Simulation summary

PBEsol run on AuBe5-type UNi₅ finished: energy to lift an f electron into the empty bands, in the Hubbard-I limit = 2.0 eV
PBEsol run on LaEuPd₆ [P4/mmm] finished: energy to lift an f electron into the empty bands, in the Hubbard-I limit = 6.0 eV
PBEsol run on YNpMg₂Ni₈ [R3m] finished: energy to lift an f electron into the empty bands, in the Hubbard-I limit = 4.2 eV
PBEsol run on RbPrSe₂ [R3̄m] finished: energy to lift an f electron into the empty bands, in the Hubbard-I limit = 4.7 eV
PBEsol run on NpCu4Al8 [I4/mmm] finished: energy to lift an f electron into the empty bands, in the Hubbard-I limit = 0.7 eV
PBEsol run on Cs2YbI2Br2 [I4/mmm] finished: energy to lift an f electron into the empty bands, in the Hubbard-I limit = 2.5 eV
PBEsol run on CeOSe [P4/nmm] finished: energy to lift an f electron into the empty bands, in the Hubbard-I limit = 0.3 eV